Simulation summary

HSE06 predicts that La on Zr's site next to Ti on Hf's site in HfZrO4 in Pc (polar orthorhombic phase, Hf and Zr in alternate (001) planes, charge -2, spin 1/2, about C1 symmetry, nucleus: O with 1 Ti at 1.92 Å, 1 Hf at 2.03 Å and 1 La at 2.40 Å, 1.92 Å from the atom with the most spin) has an isotropic part of the ¹⁷O hyperfine tensor of 4.88 MHz, an electron–nuclear dipolar coupling constant T for ¹⁷O (A∥ = A$_{iso}$ + 2T) of -1.23 MHz, a ¹⁷O nuclear quadrupole coupling e²Qq/h of 1.16 MHz, an electric field gradient asymmetry parameter of 0.79, a Voronoi spin population of the atom of 0.001 electrons and a s contribution to the site's PAW-sphere spin magnetisation of -0.001 electrons. rev-vdW-DF2 predicts that the loss of one H atom from adsorbed CH$_3$C(O)$_2$CHC(O)O to the Rh(100) surface, leaving CH$_3$C(O)$_2$CC(O)O* and H* has a C–H distance in the transition state, breaking bond of 1.56 Å, a magnitude of the imaginary vibrational wavenumber at the saddle point, slab kept rigid of 791 1/cm, a Bader charge on the adsorbate in the transition state (net) of -1.53 e and a zero-point energy correction to the forward activation energy of -0.16 eV. HSE06 on r2SCAN+rVV10 geometries gives perovskite SrZrO$_3$ with 1 In and 1 Nb both substituting for Zr per 8 formula units (lowest arrangement found, stress-free, space group P-1) (remark: not checked against measurements) a calculated band-gap energy of 4.27 eV. rev-vdW-DF2 predicts that the band of the Hf-O stretch of O bonded to Hf and three Zr (mixed with the Zr-O stretch of O bonded to Hf and three Zr; Zr-O stretch of O bonded to Hf and Zr; one mode per cell) at the reacting site before the step O-H* + O-HfCl3* → (O)2HfCl2* + HCl (earlier: HfCl4 binds at O-H and loses Cl as HCl) on hydroxylated (-111)-oriented monoclinic ZrO$_2$ surface with 4.5 × 10¹⁴ bridging OH/cm² (1.3 nm² cell) has a mean length of the bonds involved in the stretch of 2.111 Å. ωB97X-D3(BJ) gives the transition state for gas-phase ligand exchange between Pt(CH$_2$CHCH$_2$)$_2$ and AlH$_3$ to give PtH(CH$_2$CHCH$_2$) and AlH$_2$(CH$_2$CHCH$_2$) (singlet path, step 1 of 2) a separation of the aluminum and carbon atoms between which the reaction forms a bond of 2.25 Å and a Mayer bond order (MBO) of the Al–C bond created during the reaction of 0.60. RPBE//rev-vdW-DF2 gives the reaction Al(C2H5)2(Cp)* → Al(C2H5)(Cp)* + C2H5* on Al-terminated NiAl(100) (remark: this method puts whole depositions too far uphill; an adsorbate's ring lies on the surface, and has nearly left its metal) a reaction energy relative to isolated adsorbed species, without coadsorbate interactions of -0.51 eV. ωB97X-D3(BJ) gives the gas-phase ligand exchange Ni(dmap)2 + Si2H6 → NiH(dmap) + CH3N(CH3)CH2CH(CH3)OSiH2SiH3 (dmap: 1-dimethylamino-2-propoxide) a relative entropy of the step-2-of-2 transition state with respect to the separated reactants at 298 K and 1 bar, triplet pathway of -172.9 J/(mol K) and a zero-point contribution to the transition-state enthalpy relative to the separated reactants, triplet path, step 2 of 2 of 5.9 kJ/mol. G0W0@ωB97X-D3(BJ)//ωB97X-D3(BJ) predicts that gaseous MoOCl(OEt) (name: chloro(ethoxo)oxomolybdenum) (remark: not checked against measurements) has an E$_B$ of occupied level 7 (numbered from the HOMO, degenerate levels grouped) of 12.4 eV, an E$_B$ of occupied level 8 (numbered from the HOMO, degenerate levels grouped) of 12.5 eV, an E$_B$ of occupied level 9 (numbered from the HOMO, degenerate levels grouped) of 13.6 eV, an E$_B$ of occupied level 10 (numbered from the HOMO, degenerate levels grouped) of 13.8 eV, an E$_B$ of occupied level 11 (numbered from the HOMO, degenerate levels grouped) of 14.1 eV and an E$_B$ of occupied level 12 (numbered from the HOMO, degenerate levels grouped) of 14.1 eV. r2SCAN ΔSCF on HSE06 geometries predicts that an N atom (bonded to 1 H at 1.01 Å, 1 Al at 1.91 Å and 2 Ga at 1.97 Å; bonded to the added H; 1.3 Å into the Al0.25Ga0.75N from the interface at the N face (000-1) of GaN) at interstitial H (charge +1; 2.3 Å into the Al0.25Ga0.75N from the interface at the N face (000-1) of GaN) in a stack of Al$_{0.25}$Ga$_{0.75}$N coherently grown on (0001)-oriented GaN (remark: atoms' shifts narrowly missed their lab check; one small model of the interface; the alloy is an ordered stand-in; includes this model's interface dipole) has a shift in the nitrogen 1s core-electron binding energy from its mean inside the pristine GaN of 1.21 eV. r2SCAN ΔSCF gives a S-for-O substitution adjacent to a Ta-for-Hf substitution (SO–TaHf) in monoclinic HfO$_2$ (charge +1, on the O site with 3 Hf at 2.04 to 2.14 Å, atom: Ta with 6 O at 1.95 to 2.25 Å and 1 S at 2.32 Å, part of the defect) (remark: such values missed their lab check, which had only other elements; the frozen core may make Ta's shifts 10 to 20% too large) a Ta 4f BE shift referenced to the tantalum-on-hafnium defect with charge +1 of -0.42 eV, an initial-state contribution to the Ta 4f core-level shift relative to substitutional Ta on the Hf site in charge state +1 of -0.25 eV and a final-state screening term in ΔE$_B$(Ta 4f) relative to Ta_Hf(q = +1) of -0.17 eV. r2SCAN predicts that interstitial B at the Σ11 (113)[1-10] symmetric tilt grain boundary in fluorite NiSi2 (most stable site, one solute atom per 0.72 nm²) has an atoms-in-molecules (AIM) charge of the B solute atom of -0.84 e and a Voronoi atomic volume of segregated B of 11.9 Å³. ωB97M-V/SMD//B3LYP-D4 gives the aqueous cleavage of the In-N bond of InF2(H2O)-NHIn(OH)2(H2O) (a cluster model of InN) by HCl (3 further explicit waters, etchant at 1 mol/L, its parts already together, a path on which the metal first binds the new group) (remark: this method missed its lab check; the metal has fewer neighbors than in many solids, so may react far more easily than its film; the metal may hold too few waters; ωB97M-V's barriers on metals are below measured ones; forms with a further bridge, which can be much lower, were left out) a gas-phase electronic contribution to the activation free energy at 25 °C of 73.7 kJ/mol, an implicit solvation contribution to the free energy barrier at 25 °C of -1.6 kJ/mol, a ΔZPVE term in ΔG‡ (25 °C) of -1.6 kJ/mol, a thermal enthalpy part of the Gibbs energy barrier at 25 °C of -4.1 kJ/mol and an entropy term (-TΔS) of the free energy barrier at 25 °C of 9.3 kJ/mol. HSE06-D3(BJ)//r2SCAN+rVV10 gives the etch step (*Ge)2Ge(OH)2 + H2O(g) + NH3(g) → (*Ge)Ge(OH)3 + *GeH + NH3(g) (H2O breaking the Ge-Ge back bond, with NH3 as the proton's relay; once the site has reacted with 1 H2O) on H/Ge(111) at a coverage of one H on every top-layer Ge atom (1.25 nm² cell) (remark: not checked against measurements) a coadsorption energy E$_{coads}$ of both reactant molecules (negative = bound) of -0.96 eV, a ΔE (separated reactants → separated products) of 0.31 eV, a reaction energy from separated reactants to adsorbed products of 0.10 eV and a desorption energy E$_{des}$ of the volatile product of 0.21 eV. DD-PBE0 on HSE06 geometries gives a Ge-for-Al substitution adjacent to a vacancy on the Al sublattice (GeAl–VAl) in AlN (charge -1, spin 1/2, about Cs symmetry, nucleus: N with 3 Al at 1.79 to 1.80 Å, 3.4 Å from the atom with the most spin, mean of 2 alike) (remark: the sign means little, as η is near 1) a quadrupolar coupling constant C$_Q$ for nitrogen-14 of -0.49 MHz. r2SCAN predicts that a Ga atom (bonded to 4 O; 2.62 Å from the defect) at an O vacancy holding one H (charge +1; as H on metal; the missing O was bonded to 3 Ga; nearest metals Ga at 1.9 Å, Ga at 2.2 Å, Ga at 2.6 Å, Ga at 2.7 Å and Ga at 2.9 Å) in amorphous-phase Ga$_2$O$_3$ (remark: not checked against measurements; a learned potential made the glass; without the cell's charged background, about 0.2 eV higher per unit of positive charge; with the core hole its sign may differ) has a Ga 1s XPS binding energy shift (initial-state approximation) referenced to the mean of all Ga sites in the defect-free film of 0.53 eV and an initial-state Ga 1s core-level binding energy shift relative to the same atom in the defect-free structure of 0.33 eV. r2SCAN+rVV10 predicts that GaN(10-10) from a bare start, with 3.0 N per nm² substituted, each by 3 Br (0.99 nm² cell) (remark: a rebuilt layer, which a real surface needn't reach) has an initial mean Bader charge on lifted surface Ga with 3 bonds to added Br of 1.55 e and a mean Bader charge of lifted surface Ga bonded to 3 Br from the added atoms, after modification of 1.48 e.